Calculated properties

LDA gives Pca2_1 Hf0.5Zr0.5O2:(Al,Y) with 3.12% Al and 3.12% Y on the cation sublattice and 1.56% charge-compensating V_O on the O sublattice (unstressed, disorder represented by a single Hf15Zr15AlYO63 quasirandom cell) (remark: not checked against measurements) a lattice constant a of 5.198 Å, a lattice constant b of 5.005 Å and a lattice constant c of 5.031 Å.
r²SCAN gives Al0.67Sc0.33N:B (12.5 cat%), layered hexagonal structure with the layers fixed flat (unstressed, disorder represented by a single Al26Sc16B6N48 quasirandom cell) (remark: not checked against measurements) a lattice constant a of 3.364 Å and a lattice constant c of 4.485 Å.
r²SCAN predicts that polar orthorhombic (Pca21) ZrO2 with Mg on 3.12% of the cation sites and compensating vacancies on 1.56% of the O sites ((001) film at -2% biaxial strain, one quasi-random Zr31MgO63 cell) (remark: not checked against measurements) has a lattice constant a of 5.171 Å, a lattice constant b of 4.969 Å and a lattice constant c of 5.173 Å.
r²SCAN predicts that a random fcc Ir0.75Pt0.25 alloy has a lattice constant a of 3.869 Å, a mean Ir-Ir bond length of 2.724 Å, a mean Ir-Pt bond length of 2.749 Å and a mean Pt-Pt bond length of 2.767 Å.
PBEsol gives wurtzite Al0.75Sc0.25N with 2.08% Si on the cation sublattice and 2.08% C on the anion sublattice (unstressed, disorder represented by a single Al35Sc12SiCN47 quasirandom cell) (remark: not checked against measurements) a lattice constant a of 3.227 Å and a lattice constant c of 4.986 Å.
LDA gives zinc blende Al0.67Sc0.33N with Be on 6.25% of the cation sites and compensating vacancies on 2.08% of the N sites (stress-free, one quasi-random Al29Sc16Be3N47 cell) (remark: not checked against measurements) a lattice constant a of 4.471 Å.
Experiment gives CuBe (Pm-3m) a = 2.7 Å (CsCl type, 298 K). RPBE gives cubic CuBe (Pm-3m) a lattice constant a of 2.720 Å.
HSE06 predicts that wurtzite Al0.75Sc0.25N with 2.08% Zn on the cation sublattice and 2.08% O on the anion sublattice (unstressed, disorder represented by a single Al35Sc12ZnN47O quasirandom cell) (remark: not checked against measurements) has a lattice constant a of 3.221 Å and a lattice constant c of 5.011 Å.